DFT results

At the r²SCAN+rVV10 level, As6 K1 Rb1 Si6 in Pmc2_1 shows a heat of formation of -0.33 eV per atom.
At the optB86b-vdW level, Po2 Te1 in C2 shows a heat of formation of -0.01 eV per atom.
According to r²SCAN+rVV10, In2TiS5 in C2/m has a volume per atom of 22.3 Å^3/atom.
According to r²SCANh, of the electrons alone, at long wavelengths, In1 Ir4 Li5 Sc4 Sn5 Ti1 in I-4 has a refractive index n of 4.252 and a birefringence of 0.023.
At the r2SCAN level, Al2 C1 V2 in R-3m shows a volume per atom of 12.8 Å^3/atom.
According to r2SCAN, the (110) face of Ag2 Au1 Ge2 P6 Si3 in Cm (remark: may be polar) has a surface energy γ of 0.99 J m⁻².
According to r2SCAN, the (001) face of Cl1 F1 Ge1 in Pnma has a surface energy γ of 0.09 J m⁻².
At the r2SCAN level, the (011) face of Hg2 O5 Re1 in P-1 shows a surface energy γ of 0.29 J m⁻².